crystal, space group, case, functional, remark, single-atom tellurium binding energy in the host [eV]
monoclinic Dy2O3, C2/m, interstitial Te, r2SCAN, with the framework broken, -4.58